Simulation summary

G0W0@r²SCAN predicts that KY(TeO3)2 in Pnma (on the r2SCAN structure) has a computed band gap of 5.3 eV.